First-principles data

[r2SCAN] MnCo5Al2 [I4/mmm]: magnetization M = 1.3 μB per atom
[HSE06] LiInSiSe4 [I-4, tetragonal]: calculated band-gap energy = 2.9 eV
[r2SCAN] Co3Ge5Si [C2/m, monoclinic], (010) surface plane: work function φ = 4.6 eV
[r2SCAN] Cd2TeSe [P-4m2], (112) surface: surface formation energy = 0.3 J/m²
[r2SCAN] Hf4ZrN4 [I4/m, tetragonal], (001) surface plane: surface formation energy = 1.7 J/m²
[r2SCAN] VCoAs [Pnma, orthorhombic]: magnetization M = 0.0 μB per atom
[r2SCAN+rVV10] ordered K1.5Na0.5Se [P21/m, monoclinic]: shear modulus = 12 GPa, Young modulus = 29 GPa
[r2SCAN] NaIr2O6 [P-31m, trigonal]: magnetization M = 0.0 μB per atom
[r2SCAN+rVV10] Al2GeTe [I-42d, tetragonal], (211) surface plane: surface formation energy = 0.8 J/m²
[r2SCAN] Mn2Ni5Ge [P4/mmm]: density ρ = 8.63 g/cm3, E_hull (compound itself excluded from the hull) = 39 meV per atom, cohesive energy = 4.43 eV atom⁻¹, DOS at the Fermi level = 0.50 per eV per atom
[r2SCAN] NbNiB3 [Cmcm, orthorhombic] (remark: the magnetic order is undecided): max. atomic moment = 0.14 μB, μ_0M = 0.05 T, magnitude of the spin polarization at the Fermi level = 50 %, min(E_non-FM) − E_FM = 3 meV per magnetic atom
[the study of doping limits (r2SCAN+rVV10, against HSE06's band edges)] InSiS3 [R-3, rhombohedral]: p-type doping limit above the VBM = 0.73 eV, n-type doping limit below the conduction band minimum = -0.15 eV
[r2SCAN+U] La2Mo2O7 [Pnnm, orthorhombic], (010) surface plane (remark: with the H2O split): adsorption energy E_ads of H2O on a surface metal or metalloid cation = -1.13 eV, E_ads(H2O) − E_ads(NH3) on a metal or metalloid ion = -0.26 eV
[r2SCAN] Ca2Cu7Al3 [P2/m, monoclinic]: elongation of the equilibrium crystal habit = 1.18, flatness of the Wulff polyhedron = 1.02, proportion of the equilibrium particle surface occupied by the dominant facet type = 13 %, average surface energy of the equilibrium crystal shape = 1.324 J/m², E_form (5 nm NP) = -0.095 eV atom⁻¹, sphericity of the equilibrium crystal shape = 0.96
[r2SCAN] Sc7As3 [I4/mcm, tetragonal], (110) surface plane: adsorption energy of intact H2 (r²SCAN) = -0.25 eV
[r2SCAN] Hf3Cu4 [I4/mmm], (110) surface (remark: on (110), next to Hf): r2SCAN dissociative adsorption energy of H2O (adjacent fragments) = -3.59 eV